Within HSE06, a Mn-for-Ti substitution (MnTi) in tetragonal TiGaAl [I41/amd, No. 141] (1 in every 8 substituted) is found to have a substitution energy of 1.25 eV.